DFT results

r2SCAN gives Ag2BaS3SeSi (No. 8) an orientationally averaged electronic relative permittivity ε_r,∞ of 5.874 and a long-wavelength index of refraction (isotropic average) of 2.424.

r2SCAN predicts that AuO3Ru (No. 47) has a theoretical band-gap energy of 0.00 eV.

SevenNet-l3i5 (machine-learned potential) gives Ni3O8 (No. 148) (remark: not the ground state; without LO-TO splitting) a highest Γ-point phonon frequency of 1138 cm⁻¹.

optB88-vdW gives CsI3K2 (No. 164) a cell volume per atom of 47.4 Å³ per atom.

r2SCAN gives S2Se4Sn2Zr (No. 156) (+2.4% uniaxial strain parallel to [0001]) a theoretical E_g^dir of 1.214 eV.

SCAN predicts that Ti2SiGe3 (Amm2) has a cell volume per atom of 15.4 Å³ per atom.

SevenNet-l3i5+D3(BJ) (machine-learned potential) gives GaO4Ta (No. 12) a Debye temperature from elastic constants of 423.9 K.

HSE06 gives SrCaAlGa (F-43m) an elastic tensor component C44 of 36.72 GPa, a ν (Hill average) of 0.216, a polycrystalline longitudinal sound velocity of 4.401 km/s, an aggregate shear-wave velocity V_S of 2.649 km/s and a Debye temperature from elastic constants of 288.0 K.

HSEsol predicts that Cl8CuPdSr2 (No. 69) (remark: not the ground state) has a polycrystalline longitudinal sound velocity of 4.103 km/s, an aggregate shear-wave velocity V_S of 2.022 km/s and a Debye temperature from elastic constants of 233.0 K.

vdW-DF-cx gives LaLuNb2O8 (No. 8) ((001)-plane biaxial strain: +2%) a theoretical band-gap energy of 2.72 eV.

HSE06 gives Co3NiRu4 (No. 229) a theoretical band-gap energy of 0.00 eV.

r2SCAN gives AcCuF6 (No. 12) (under an applied pressure of 7.5 GPa) a Γ-point frequency of the computational cell's topmost phonon branch of 621.6 cm⁻¹ and a highest spin moment of any atom of 1.235 μ_B.